| Formula | Symmetry | Theory | E_form [eV per atom] |
|---|---|---|---|
| Tl3CrSe4 | I-43m | r2SCAN+rVV10 | -0.5 |
| rhombohedral Ca3SF3 | R-3 | r²SCAN | -3.4 |